BaLuO6Br (P312), at 6 GPa / HSE03 / calculated band-gap energy: 2.79 eV
Al4Ga4Se7Te (P3m1), uniaxial strain ε = +1% along [11-20] / rVV10 / atomic volume: 26.5 A^3/atom